DFT results

compound & space group & method & remark & magnetic moment [μB per atom] \\
\hline
TlCuZrS3 & Cmcm & r2SCAN & - & 0.00 \\
Nd2Cu2O5 & Pbam & r2SCAN & 4f moments left out & 0.00 \\
CuPtTe & P-3m1 & r2SCAN+D4 & - & 0.00 \\
Zr2Se & P4/nmm & r2SCAN+rVV10 & the magnetic order is undecided & 0.13 \\
Pb4ZrTiO12 & Cmmm & r2SCAN+rVV10 & - & 0.00 \\
La3Bi2Ni2O4 & I4/mmm & r2SCAN+rVV10 & - & 0.00 \\
Ni2RuRe3O12 & Cmmm & r2SCAN & - & 0.17 \\
Ba8Ga3 & P-1 & PBEsol & - & 0.00 \\